Simulation summary

We ran DFT-r2SCAN on V₁₃S₂₇ [P1̄, #2] and found that its density is 3.29 g/cm³, its energy above competing phases is 33 meV/atom, its cohesive energy is 4.50 eV/atom and its states at Fermi level is 0.14 per eV per atom. We ran DFT-r2SCAN on Mn₅NiPd₂₀I₂ [P4mm, #99] and found that its density is 9.81 g/cm³, its energy above competing phases is 43 meV/atom, its cohesive energy is 4.03 eV/atom and its states at Fermi level is 0.84 per eV per atom. We ran r2SCAN+rVV10 on monoclinic As₂Se₃ and found that its density is 4.91 g/cm³, its energy above competing phases is -34 meV/atom and its cohesive energy is 2.97 eV/atom. Experimentally, it has a density of 4.85 g/cm³ (monoclinic, single crystal, 293 K). Experimentally, As2Se3 (phase not stated) has a cohesive energy of 2.93 eV per atom (heats of formation). When NiSeO₃ [Pnma, #62] is calculated with r2SCAN+U, the density is 5.59 g/cm³ and the energy above competing phases is 17 meV/atom.